DFT results

barium molybdenum fluoride BaMoF6, (11-20) film, about 11 Å thick (on the ordered crystal's own axes) by HISS => electron affinity (EA) 5.7 eV
lead oxide PbO2 in No. 62, (100) surface, 16.3 Å film by HSEsol+SOC => electron affinity (EA) 7.3 eV
(001)-oriented Ge1 Mg2 O8 Si2 surface in No. 12, 7.6 Å film by DFT-PBEsol => electron affinity (EA) 4.6 eV
Cs2GeSeTe in P21/m, (010) surface, 4.4 Å film by DFT-r2SCAN => electron affinity (EA) 1.6 eV
F2 Hf1 O6 P2 in No. 164, sheet, 3 layers by DFT (LDA) => electron affinity (EA) 3.4 eV
barium copper selenide BaCu2Se2 in No. 164, (11-20) surface, 10.4 Å film by DFT-PBEsol => electron affinity (EA) 2.6 eV
RaGa2Br6, neutral Ra vacancy in a sheet, 36-atom cell by DFT-r2SCAN => electron affinity (EA) 6.4 eV
Ga2AlP2Sb in Imm2, (100) surface, 8.0 Å film by r2SCAN+SOC => electron affinity (EA) 4.1 eV